Calculated properties

1. interstitial oxygen near the interface between amorphous ZrO2 and the underlying amorphous Al2O3, host a-ZrO2, depth from interface 2: 3.2 Å, bonded neighbors: 2 O at q = +2, 3 Zr at q = -2: HISS (remark: one site in one model; the same calculation in HSE06 missed its lab check) transition level above valence band of amorphous ZrO2 (+1/0) 1.74 eV, transition level above valence band of amorphous ZrO2 (0/-2) 2.28 eV